{"formula": "InGaAlP3", "sg": "P3m1", "xc": "DFT-LDA", "bulk modulus [GPa]": 82}
{"formula": "rhombohedral SrBa₂TeO₆", "sg": "No. 148", "xc": "DFT (PBEsol)", "static dielectric constant": 17.6}